Simulation summary

crystal & symmetry & theory & net magnetic moment μ [Bohr magnetons per atom] \\
\hline
EuGe3 & P63/mmc & r2SCAN meta-GGA & 0.00 \\